| Compound | Space group | System | Functional | Remark | Result |
|---|---|---|---|---|---|
| tetragonal NaCuC$_2$ | P4/mmm | ε$_{biax}$ = +2% in the (110) plane | r2SCAN+D4 | - | energy difference ΔE with respect to the unstrained lattice 9.958 meV atom⁻¹; mean biaxial stress (tension positive) 4.513 GPa |
| rhombohedral Ti$_3$Mo$_2$Si$_2$C$_7$ | R3m | ε$_{biax}$ = -1.5% in the (0001) plane | r2SCAN+rVV10 | - | energy difference ΔE with respect to the unstrained lattice 5.766 meV atom⁻¹; mean biaxial stress (tension positive) -5.194 GPa |
| tetragonal LiCa$_2$PSe | P4/mmm | ε$_{biax}$ = -4.5% in the (001) plane | r²SCAN | - | energy difference ΔE with respect to the unstrained lattice 49.10 meV atom⁻¹; mean biaxial stress (tension positive) -7.375 GPa |
| monoclinic indium niobate | - | applied [100]–[010] shear of +4.5% | AM05 | - | energy difference ΔE with respect to the unstrained lattice 4.307 meV atom⁻¹; shear component of the stress tensor 2.543 GPa |
| cubic Be$_3$ZnSe$_4$ | P$\bar{4}$3m | ε$_{biax}$ = +1.5% in the (110) plane | r2SCAN+D4 | - | energy difference ΔE with respect to the unstrained lattice 4.215 meV atom⁻¹; mean biaxial stress (tension positive) 2.413 GPa |
| CuCdGaS3 | Cm | -3% biaxial strain in the (001) plane | PET-OMAD-S (machine-learned potential) | - | energy difference ΔE with respect to the unstrained lattice 10.60 meV atom⁻¹; mean biaxial stress (tension positive) -2.869 GPa |
| alpha′-Ag$_3$In | - | applied [110]–[001] shear of +5.4% | LDA | doubtful | energy difference ΔE with respect to the unstrained lattice 4.581 meV atom⁻¹ |
| rhombohedral In$_2$Al$_5$As$_4$P$_3$ | R3m | ε$_{biax}$ = -1% in the (0001) plane | r²SCAN | - | energy difference ΔE with respect to the unstrained lattice 2.448 meV atom⁻¹; mean biaxial stress (tension positive) -1.707 GPa |
| tetragonal Al$_2$SbAs | P4/mmm | +2.4% uniaxial strain parallel to [110] | HSE | doubtful | energy difference ΔE with respect to the unstrained lattice 5.261 meV atom⁻¹ |
| tetragonal Pb$_4$S$_2$SeTe | P4mm | +3% uniaxial strain parallel to [100] | PET-OMAD-S (machine-learned potential) | - | energy difference ΔE with respect to the unstrained lattice 2.973 meV atom⁻¹; uniaxial tensile stress (negative in compression) 1.129 GPa |
| orthorhombic Mg$_2$PN$_3$ | Cmc2$_1$ | -0.5% uniaxial strain parallel to [001] | GGA-PBEsol | - | energy difference ΔE with respect to the unstrained lattice 0.120 meV atom⁻¹; uniaxial tensile stress (negative in compression) -0.711 GPa |
| rhombohedral NaAg$_2$InCl$_6$ | R3 | under biaxial strain of -4.5% in the (0001) plane, other dimensions fixed | GGA-PBEsol | - | energy difference ΔE with respect to the unstrained lattice 27.79 meV atom⁻¹; mean biaxial stress (tension positive) -4.617 GPa |